Computed values

| formula | case | functional | remark | result |
|---|---|---|---|---|
| t-ZrO2 (112) slab in vacuum (P42/nmc, 8 cation layers) | indexed on a 3.6 × 3.6 × 5.2 Å cell, with 3 × (O replaced by NH) on each face per 37 Å² cell | r²SCAN+rVV10 | not checked against measurements; the bare film is only metastable | ΔE per O → NH substitution vs. the bare slab (NH3 in, H2O out, negative if favorable) 0.893 eV |
| substrate-free Hf0.5Zr0.5O2 film 6 cation layers thick, cut parallel to the (010) plane of the antipolar Pbca crystal | indexed on a 10.0 × 5.2 × 5.1 Å cell, Hf and Zr in alternate planes, with 2 H2O taken up on each face per 51 Å² cell | r²SCAN+rVV10 | this method missed its lab check; the bare film is only metastable | reaction energy per H2O taken up by the bare film (negative if exothermic) -2.408 eV |
| substrate-free HfO2 film with a thickness of 6 cation layers, cut parallel to the (001) plane of the polar Pca21 crystal | polar axis c, at -3% biaxial strain, with 1 × (OH⁻ added on the positive face and H⁺ added on the negative face) per 25 Å² cell | PBEsol on r²SCAN+rVV10 geometries | not checked against measurements; rough, as the bare film leaves this phase | reaction energy relative to the bare film per pair of charges added to the surfaces, with uptake of H2O (negative if favorable) -0.389 eV |